CrFeSeTe in P3m1, #156; DFT (PBEsol); heat of formation: -0.06 eV atom⁻¹
Cl6GeMn in R3, #146, two-dimensional crystal, 1L nanosheet; DFT (PBEsol); ionization energy: 6.19 eV
Ca4Se3S in Pm-3m; DFT (PBEsol); atomic volume: 24.5 Å³ per atom
Ga2GeSb2Te7 in P3m1, #156, Pb dopant on a Ga site (Pb(Ga)) (site 1 of 2), site fraction 1/8; rVV10; unit-cell edge length a: 4.282 Å; c-axis lattice parameter: 23.65 Å; mean distance between the dopant and its 6 nearest neighbours: 3.181 Å; volumetric strain based on volume per atom: 1.723 %
tetragonal CaO3Ti in I4/mcm, #140; WC; calculated band gap: 2.36 eV; vs lab value: CaO3Ti (Pnma): band gap = 3.4 eV
MoSTe in R3m, #160, two-dimensional crystal, 4L; DFT-LDA (remark: doubtful); electron work function: 6.11 eV
ordered Zn0.5Hg0.5S0.5Te0.5 in R3m, #160; Stillinger-Weber (force field); atomic volume: 26.6 Å³ per atom
CaMgGe2Si2 in R3m; r2SCAN meta-GGA; calculated band gap: 0.00 eV
Ru3Co in Imm2, (100) surface, 4.0 Å film; DFT (PBE); density of states N(E) averaged over approximately E_F ± 0.2 eV: 1.385 states/eV per atom; electron spin polarization in an energy window around E_F: 2.72 %; maximum spin magnetic moment on a single atom: 1.684 μB
CoCu2(110) slab in I4/mmm, #139, 5.2 Å thick; r2SCAN meta-GGA; total magnetic moment per atom: 0.63 μB/atom
Ca6BiSiN2 in Fm-3m, neutral Bi-on-Si antisite, 40-atom cell; DFT-LDA; density of states N(E) averaged over approximately E_F ± 0.4 eV: 0.377 states/eV per atom
ordered BiSbTe0.5Se2.5, two-dimensional crystal; PBE+D3(BJ); electron affinity (EA): 4.82 eV
2H-MoTe2 in P63/mmc, neutral Mo vacancy, 24-atom cell, Te-rich; DFT-LDA (remark: doubtful: it includes the strain energy of another functional's geometry); formation enthalpy: 2.53 eV
CoP2 in P21/c, (010) surface, 11.1 Å film; r2SCAN+rVV10; surface energy γ: 2.06 J m-2
CsCl-type CsI in Pm-3m, #221, neutral I self-interstitial (I(i)), supercell size: 32 atoms; HSE06 hybrid DFT; calculated largest energy gap near the Fermi level: 2.293 eV; calculated electronic gap between occupied and empty levels: 1.020 eV; maximum spin magnetic moment on a single atom: 0.316 μB; vs lab value: undoped CsI (B2 (CsCl-type), Pm-3m): band gap = 6.3 eV
9R-ZnS in R3m, (11-20) surface, 7.6 Å film; HSE06 hybrid DFT; calculated band gap: 3.92 eV; vs lab value: bulk ZnS (phase not stated): band gap = 3.66 eV (300 K)
Ge3Si2Sn in P3m1, #156, Sb dopant on a Ge site (Sb(Ge)) (next to 1 Ge and 3 Sn), site fraction 1/12; DFT-LDA (remark: doubtful); density of states N(E) averaged over approximately E_F ± 0.4 eV: 0.158 states/eV per atom
AuBr in P42/ncm, #138, S dopant on a Br site (S(Br)), doped at 1 in 16, biaxially strained by +1.2% in the (001) plane; PBE+D3(BJ) (remark: doubtful: the moment doesn't fit the electron count, so bands are partly filled on this k-mesh); calculated largest energy gap near the Fermi level: 1.476 eV; calculated electronic gap between occupied and empty levels: 0.000 eV
AsCdPSn(11-20) slab in R3m, #160, 4.2 Å thick; PET-MAD-S 1.6 (machine-learned potential); surface energy γ: 0.50 J m-2
GeNiPdSi(010) slab in Pmc21, #26, 6.1 Å thick; DFT (PBE); surface energy γ: 1.40 J m-2
R8 Si in R-3, Sb substituting for Si (site 2 of 2), 1 in 32; DFT (PBE) (remark: doubtful); substitution energy E_sub: 0.92 eV
CuCr2S4 in I41/amd, neutral Cu vacancy, 28-atom cell, from the pure elements; vdW-DF-C09 (remark: doubtful: it includes the strain energy of another functional's geometry); formation enthalpy: 0.85 eV
MoSe4Ta in C2/m, #12, two-dimensional crystal, 1L nanosheet; optB88-vdW; density of states N(E) averaged over approximately E_F ± 0.2 eV: 0.612 states/eV per atom
NbSSe in P-6m2, #187, Bi dopant on a Se site (Bi(Se)), site fraction 1/8; PBE+D3(BJ); density of states N(E) averaged over approximately E_F ± 0.4 eV: 0.621 states/eV per atom